DFT results

Q: What does r²SCAN give for the point defect Se_Cu in delafossite CuLaO2 (1 in 8)?
A: The calculated maximum gap around the Fermi energy is 2.444 eV and the calculated E_gap (HOMO-LUMO) is 0.000 eV.

Q: What does SevenNet-0 (machine-learned potential) give for hexagonal intermetallic Mg4IrNiIn2 (P-6m2)?
A: The ΔEf is -0.3 eV per atom.

Task: estimate the HSE06 result for the neutral point defect v_Fe (site 2 of 3) in orthorhombic intermetallic MnFe5Co6 (Immm) (24-atom cell).
Answer: DOS near EF (about ±0.4 eV) 0.222 states/eV per atom, DOS spin polarization near EF 4.87 %, net spin magnetization integrated over the cell 55.92 Bohr magnetons and maximum atom-resolved spin moment 3.700 Bohr magnetons

Q: What does MS0 give for a (110) film of Ca3Ga4Si2 (about 8 Å thick (on the ordered crystal's own axes), with Y for the outermost Ca)?
A: The WF is 4.2 eV.

Q: What does LDA give for cubic intermetallic RbNa2Bi (Fm-3m) (remark: doubtful: it includes the strain energy of another functional's geometry)?
A: The ΔEf is -0.4 eV per atom.

Q: What does LDA give for the point defect I_S (site 1 of 2) in rhombohedral Sc8P3S4O (R-3m) (1 in 8)?
A: The DOS near EF (about ±0.4 eV) is 0.446 states/eV per atom.

Task: estimate the HSE06 result for the (010) surface of monoclinic TlNi3O6 (thallium nickel oxide) (C2/m) (4.2 Å film).
Answer: DOS near EF (about ±0.2 eV) 0.380 states/eV per atom

Task: estimate the WC result for monoclinic Cd2Ag3CuGe2Te8 (C2) (remark: doubtful: it includes the strain energy of another functional's geometry).
Answer: excess enthalpy over a mechanical mixture of I-42m Cu2CdGeTe4 and I-42m Ag2CdGeTe4 1.226 meV per atom